{"formula": "Mn4NF5", "sg": "Cmmm, no. 65", "xc": "r2SCAN+U", "mass density [g/cc]": 4.27, "ΔE vs. competing phases [meV per atom]": 85}
{"formula": "MnB2O4", "sg": "I-4, no. 82", "case": "double counting: following, kelvin: 600", "xc": "PBEsol+DMFT at 600 K with no U on the anions", "DMFT magnetic-ion character of the band-edge states (lesser of the two edge values, 0 if there is no gap or a broad band defines it) [%]": 0.0}
{"formula": "SrAgGe", "sg": "Imm2, no. 44", "xc": "r²SCAN", "E_form [eV per atom]": -0.5}
{"formula": "CeB4", "sg": "P4/mbm, no. 127", "xc": "PBE", "total magnetic moment per atom [μ_B/atom]": 0.0}